Formula, Symmetry, Case, Method, Remark, Result
1T-tantalum(IV) sulfide, "P-3m1, no. 164", "Sc_Ta defect, 25% Sc doping", PBE+D3(BJ), -, density of states within about 0.4 eV of the Fermi level 0.314 states/eV per atom
MoNbS2Se2, "P-6m2, no. 187", "Va_S^0 defect, calculated in a cell of 24 atoms", r²SCAN, doubtful, density of states within about 0.4 eV of the Fermi level 0.245 states/eV per atom
InAlNb6, "Pm-3, no. 200", "Va_Al^0 defect, calculated in a cell of 32 atoms", revPBE, -, density of states within about 0.4 eV of the Fermi level 1.246 states/eV per atom
Fe8W2MoTi, "P3m1, no. 156", -, LDA, -, density of states within about 0.4 eV of the Fermi level 1.376 states/eV per atom; energy of mixing from TiMo3Fe8 and TiW3Fe8 in the P3m1 structure -1.200 meV/atom
dibarium nitride, "R-3m, no. 166", -, GGA-PBE, -, density of states within about 0.4 eV of the Fermi level 0.542 states/eV per atom
PtCuAl4, P4/mmm, "Ag substituting for Cu, 1 in 4", SCAN, -, density of states within about 0.4 eV of the Fermi level 0.331 states/eV per atom
FeCu3Sb2, "P4mm, no. 99", -, GGA-PBE, -, density of states within about 0.4 eV of the Fermi level 0.594 states/eV per atom; spin polarisation near the Fermi level -43.34 %; largest spin moment on one atom 2.592 μB
Ga2Zr, "Cmmm, no. 65", "Zn_Ga defect (site 2 of 3), 4.17% Zn doping", GGA-PBE, -, density of states within about 0.4 eV of the Fermi level 0.381 states/eV per atom
VNbTi2Si8, "Pmm2, no. 25", "Ge_Si defect (site 1 of 8), 12.5% Ge doping", LDA, -, density of states within about 0.4 eV of the Fermi level 0.461 states/eV per atom
Zn2Ni2SbAs, "P4mm, no. 99", "Ga_As defect, on 1 of 4 sublattice sites", LDA, -, density of states within about 0.4 eV of the Fermi level 0.381 states/eV per atom
NbSi3C4, "P3m1, no. 156", "Li_i^0 defect, calculated in a cell of 32 atoms", GGA-PBEsol, -, density of states within about 0.4 eV of the Fermi level 0.331 states/eV per atom
PtTe2, P-3m1, "P substituting for Te, 1 in 18", GGA-PBEsol, -, density of states within about 0.4 eV of the Fermi level 0.377 states/eV per atom
CuAl, "R-3m, no. 166", "Cu_Al^0 defect, calculated in a cell of 32 atoms", GGA-PBE, -, density of states within about 0.4 eV of the Fermi level 0.328 states/eV per atom
TaZrSi2, "R-3m, no. 166", "Hf_Zr defect, on 1 of 7 sublattice sites", AM05, -, density of states within about 0.4 eV of the Fermi level 0.510 states/eV per atom
PtSeTe, P3m1, "neutral Pt vacancy, 27-atom cell", GGA-PBE, -, density of states within about 0.4 eV of the Fermi level 0.387 states/eV per atom
Mo2WNbS8, "P1, no. 1", -, r2SCAN+D3(BJ), doubtful, density of states within about 0.4 eV of the Fermi level 0.218 states/eV per atom
NiFe3P2, "Pmn2_1, no. 31", -, WC, -, density of states within about 0.4 eV of the Fermi level 0.696 states/eV per atom; spin polarisation near the Fermi level -42.16 %; largest spin moment on one atom 1.537 μB
ZrTaS4, P-3m1, -, PBE+D3(BJ), -, density of states within about 0.4 eV of the Fermi level 0.317 states/eV per atom
MgYAg, P31m, "Ca substituting for Y, 1 in 9", r²SCAN, -, density of states within about 0.4 eV of the Fermi level 0.779 states/eV per atom
LiInO, "P4/mmm, no. 123", "Zn_In defect, at a (001) biaxial strain of -1.5% (ordered structure's axes), site fraction 1/8", GGA-PBEsol, -, density of states within about 0.4 eV of the Fermi level 0.172 states/eV per atom
Ge2SiC, "P3m1, no. 156", -, GGA-PBE, -, density of states within about 0.4 eV of the Fermi level 0.151 states/eV per atom
NbTaZr2N4, "Pmm2, no. 25", "Sb_Nb defect, on 1 of 4 sublattice sites", r²SCAN, -, density of states within about 0.4 eV of the Fermi level 0.335 states/eV per atom
C54 titanium disilicide, "Fddd, no. 70", -3% biaxial strain in the (010) plane, GGA-PBEsol, -, density of states within about 0.4 eV of the Fermi level 0.342 states/eV per atom
Ti2ZrN3, "P-3m1, no. 164", "Hf_Zr defect, on 1 of 4 sublattice sites", r²SCAN, -, density of states within about 0.4 eV of the Fermi level 0.371 states/eV per atom